First-principles data

compound; system; functional; remark; core-level O 1s binding-energy shift (relative to its element's mean in the defect-free film, mean over the 5 sites where it's bonded to 1 In and 2 Ga) [eV]; core-level O 1s binding-energy shift (relative to its element's mean in the defect-free film, mean over the 4 sites where it's bonded to 1 In, 1 Ga and 1 Zn) [eV]
amorphous In-Ga-Zn oxide (In:Ga:Zn = 2:3:1); O atom (of those within 4 Å) whose 1s level changes most at an O vacancy holding one H (charge +1); LAK ΔSCF on r2SCAN geometries; "not checked against measurements; a learned potential made the glass; without the cell's charged background, about 0.2 eV higher per unit of positive charge; some sites include a lasting rearrangement of the glass"; 0.37; -0.16